Computed values

With HISS, we obtain for B on C's site near the interface of SiO2 on the polar faces of 4H-SiC (6.4 Å into the 4H-SiC from interface 1, the Si face, (0001), of 4H-SiC against SiO2) (remark: one site in one model; shallow levels aren't counted) a lowest-formation-energy charge state with the Fermi level at the valence band edge of 4H-SiC of 1 e and a defect charge state with the Fermi level at the conduction band edge of 4H-SiC of -1 e.